Simulation summary

## SrBaS₂O₈ (R-3), at 15 GPa
PBEsol0+SOC results
volume: 11.8 Å³/atom

## MgCd2WN4 (I-42m), on the lattice of MgZn2WN4
M11 results
calculated band gap: 8.60 eV

## CoRh₂Hf (P4/mmm)
TASK results
density of states within about 0.2 eV of the Fermi level: 0.529 states/eV per atom
mean Fermi velocity: 4.685 10⁵ m/s
spin polarisation near the Fermi level: -54.66 %
largest spin moment on one atom: 2.175 μB

## SnSiGe₂ (P-4m2)
r2SCAN meta-GGA results
calculated band gap: 0.28 eV